V(Ag)^{0} in Ag1 Bi1 Ca1 [Cmc2_1, #36] (24-atom simulation cell, with respect to the elemental phases) was studied in BLYP (remark: doubtful: it includes the strain energy of another functional's geometry), where its formation energy equals -0.1 eV. V(K)^{0} in K2 O3 Pb2 [I2_13, #199] (28-atom simulation cell, with respect to the elemental phases) was studied in r2SCAN+rVV10, where its formation energy equals 3.6 eV.